r²SCAN run on monoclinic La4SbP2Se (P2/m), same cell size and shape as La4AsP2Se finished: density of states within about 0.2 eV of the Fermi level = 0.290 states/eV per atom
M11-L run on Ti2Pt3Ni3 (Pmmm), +1% uniaxial strain along [010] (remark: doubtful: the average over energy may be far from the value at the Fermi level itself, and can even change the other way) finished: density of states within about 0.2 eV of the Fermi level = 0.706 states/eV per atom
PBEsol+SOC run on Pb2TeSe6 (P-31m) finished: density of states within about 0.2 eV of the Fermi level = 0.576 states/eV per atom
r²SCAN run on monoclinic Zr2Ti2MoC4 (Cm), under biaxial strain of -3% in the (001) plane finished: density of states within about 0.2 eV of the Fermi level = 0.419 states/eV per atom, energy relative to the unstrained cell = 36.27 meV/atom, mean in-plane stress, positive in tension = -16.06 GPa